First-principles data

Within PBEsol, t-ZrO2:Mn (P42/nmc) with 9.38% Mn on the cation sublattice and 4.69% charge-compensating V_O on the O sublattice (cell and ions relaxed to zero stress, single Zr29Mn3O61 SQS cell) (remark: not checked against measurements; an electronic state is unsure) is found to have a mean optical dielectric constant of 5.62.